DFT results

Within transition-state theory on rev-vdW-DF2//r²SCAN+rVV10, the reaction Ru(PhEt)(Et-chd·H)* + H2 → Ru(Et-chd·H)(H2)* + PhEt (with further changes of bonds) on OH-terminated amorphous HfO2 (6.7 groups/nm²) bearing O-Ru(PhEt)(Et-chd·H)* formed from Ru(PhEt)(Et-chd) and O-H* (1.19 nm² cell, gas at 10 Pa) (remark: not checked against measurements; a lower path may exist; one patch of a glass that a learned potential made; the precursor's own reaction is doubtful; the saddle covers only part of the step; with estimated vibrations) is found to have a log10 of the first-order rate constant for reaction of the adsorbed species, in s⁻¹, at 250 °C of -0.6.